DFT results

rhombohedral CsTaF6 (cesium tantalum fluoride) (R-3m) / DFT (PBEsol) / average volume per atom 19 Å3/atom
tetragonal Au-Cu-Sn compound Au2CuSn (P4/mmm) / HSE06 hybrid DFT / average volume per atom 18 Å3/atom
monoclinic Pd-Co-Sn compound Pd2CoSn4 (C2/m), +3% (001) biaxial strain / r2SCAN meta-GGA / average volume per atom 20 Å3/atom
orthorhombic Bi2 N2 O1 S1 Th4 (C222), +0.5% (100) biaxial strain / HSE06 hybrid DFT / average volume per atom 23 Å3/atom